Calculated properties

Within optB86b-vdW, β-GaO(OH) (Pmn21) is found to have a magnetic moment of 0.00 μB per atom.
MoBr2F (C2/m) was studied in r²SCAN+rVV10, where its magnetic moment equals 0.00 μB per atom.
CdAs2O6 (P-31m) was studied in r²SCAN+rVV10, where its shear modulus equals 72 GPa and its Young's modulus (Y) equals 188 GPa.
Within DFT (r2SCAN), LiIr2B (P6_3/mmc) is found to have a formation energy from the elements of -0.23 eV/atom.
Experiment gives TlGaS2 (C2/c) a density of 5.72 g/cm³ (single crystal, 293 K). Within r²SCAN+rVV10, TlGaS2 (I4/mcm) is found to have a density of 6.02 g/cc, an energy above the lowest-energy combination of other phases of 31 meV/atom and an atomisation energy per atom of 3.62 eV/atom.
Na4LaPtSi3 (Pmmn) was studied in DFT (r2SCAN), where its magnetic moment equals 0.00 μB per atom.
CsRbPbSn (C2/c) was studied in DFT (r2SCAN), where its mean atomic volume equals 47.8 A^3/atom.
NH4CuCl3 (P222) was studied in r²SCAN+rVV10, where its maximum local moment m_max equals 0.37 μ_B, its μ_0M_s equals 0.00 T and its lowest energy among non-FM spin configurations, referenced to FM equals -43 meV per magnetic atom.
K2CoCrS4 (C2) was studied in DFT (r2SCAN) (remark: the magnetic order is undecided), where its maximum local moment m_max equals 2.13 μ_B, its μ_0M_s equals 0.00 T and its lowest energy among non-FM spin configurations, referenced to FM equals -103 meV per magnetic atom.
MoOI3 (P42/mnm) was studied in r²SCAN+rVV10, where its magnetic moment equals 0.00 μB per atom.
Within r²SCAN+rVV10, Sn2Mo3O8 (R3m) is found to have a bulk modulus K of 52 GPa.
K3VS4 (I-43m) was studied in hybrid DFT (HSE06), where its theoretical smallest direct gap equals 2.46 eV.
Within r²SCAN linear response, LiFeSe2 (I-42d) (transition: Néel) is found to have a paramagnetic Curie temperature θ_p from linear-response theory of -1195 K, a width of the magnon spectrum calculated by linear response of 162 meV and a spin-wave speed c from linear-response exchange parameters of 66.0 km/s.
Rb2Mn3Se4 (Cm) was studied in DFT (r2SCAN), where its magnetic moment equals 0.00 μB per atom.
Within DFT (r2SCAN), NiRuAs (P4/nmm) is found to have a mean atomic volume of 13.1 A^3/atom.
ordered Sn0.5Ge0.5S (Pmc2_1) was studied in optB86b-vdW, where its E_exfol equals 34.8 meV/Å².
Within G0W0 with the Bethe-Salpeter equation (from r²SCAN), CsSc(SH)4 (I-4) (remark: estimated for the indirect exciton, with the direct one at 4.53 eV) is found to have a theoretical optical gap E_opt from G_0W_0 plus the Bethe-Salpeter equation of 4.33 eV.
RbCuCoS2 (I-4m2) was studied in DFT (r2SCAN), where its magnetic moment equals 0.00 μB per atom.
Na7LiO4 (Pm) was studied in DFT (r2SCAN), where its magnetic moment equals 0.00 μB per atom.
RhSi (P4/mmm) was studied in DFT (r2SCAN), where its magnetic moment equals 0.00 μB per atom.
Within DFT (r2SCAN), Lu2Ru3Si (R-3m) (remark: the magnetic order is undecided) is found to have a magnetic moment of 0.29 μB per atom.
Within DFT (r2SCAN), Tl3YF6 (P2_1/c) is found to have a magnetic moment of 0.00 μB per atom.
Within r²SCAN+rVV10, KBF2(OH)2 (P2_12_12_1) is found to have a formation energy from the elements of -2.27 eV/atom.
Within DFT (r2SCAN), LiBe3H7 (C2) is found to have a density of 0.75 g/cc, an energy above the lowest-energy combination of other phases of 53 meV/atom and an atomisation energy per atom of 2.79 eV/atom.